DFT results

We ran r²SCAN+rVV10//rev-vdW-DF2 on CH3 adsorbed on Ru(10-15) precovered with 1.2 dmpd per nm² (1.69 nm² cell, dmpd: 2,4-dimethylpentadienyl) (remark: the same calculation in rev-vdW-DF2 missed its lab check on clean surfaces; the clean surface's cell may differ in width) and found that its adsorption energy relative to that on the clean surface (positive = destabilized) is 0.21 eV.